DFT-r2SCAN predicts that SrTaO2N (space group Cc) (calculated at 600 K) has a lattice thermal conductivity κL of an individual 100 nm crystallite along the a axis of 2.7 W m-1 K-1, an intragrain lattice thermal conductivity along b for a grain size of 100 nm of 2.2 W m-1 K-1 and a lattice thermal conductivity along the c axis within a single 100 nm grain of 2.9 W m-1 K-1.